Computed values

CaF6Ge in No. 225, at 4 GPa
functional: DFT (PBEsol)
theoretical direct band gap: 6.571 eV

BaPt2Zn3 in P6/mmm
functional: DFT (PBEsol)
electronic density of states near the Fermi level (within about 0.2 eV): 0.368 states/eV per atom
shear modulus (VRH average): 36.27 GPa
Young's modulus (Voigt–Reuss–Hill average): 96.89 GPa
C11: 127.8 GPa
C12: 60.04 GPa
C13: 90.25 GPa

SrMgO2 in P3121
functional: vdW-DF3-opt1
directionally averaged hole effective mass (harmonic mean): 3.236 m₀
shear modulus (VRH average): 39.28 GPa
Young's modulus (Voigt–Reuss–Hill average): 103.4 GPa
C11: 156.3 GPa
C12: 80.61 GPa

CdCu2GeS3Se in No. 8
functional: PET-OMat-S (machine-learned potential)
B0: 65 GPa